Computed values

Q: What does B2GP-PLYP-D3(BJ)//ωB97X-D3(BJ) give for gaseous NbS⁻ (triplet, anion of: niobium monosulfide) (remark: a ground state's spin is unsure)?
A: The ΔE_elec (quintet − triplet) is 0.29 eV.

Task: estimate the PBE0-D3(BJ)//ωB97X-D3(BJ) result for gaseous Mo(NtBu) (name: (tert-butylimido)molybdenum) (remark: a ground state's spin is unsure).
Answer: ΔE_elec (quintet − triplet) -0.17 eV

Q: What does B2GP-PLYP-D3(BJ)//ωB97X-D3(BJ) give for gaseous Ru(NMe2)⁻ (triplet, anion of: (dimethylamido)ruthenium)?
A: The ΔE_elec (quintet − triplet) is 0.00 eV.

Task: estimate the PBE0-D3(BJ)//ωB97X-D3(BJ) result for gaseous V(SH)2⁺ (triplet, cation of: bis(sulfanyl)vanadium).
Answer: ΔE_elec (quintet − triplet) 0.60 eV

Task: estimate the B2GP-PLYP-D3(BJ)//ωB97X-D3(BJ) result for gaseous Mo(O)Et⁻ (triplet, anion of: ethyloxomolybdenum) (remark: a ground state's spin is unsure; spin-contaminated).
Answer: ΔE_elec (quintet − triplet) 0.09 eV

Q: What does B2GP-PLYP-D3(BJ)//ωB97X-D3(BJ) give for gaseous VI2⁺ (triplet, cation of: vanadium diiodide) (remark: spin-contaminated)?
A: The ΔE_elec (quintet − triplet) is 0.35 eV.

Task: estimate the r²SCAN-D4//ωB97X-D3(BJ) result for gaseous TaBr (name: tantalum monobromide) (remark: a ground state's spin is unsure).
Answer: ΔE_elec (quintet − triplet) -0.28 eV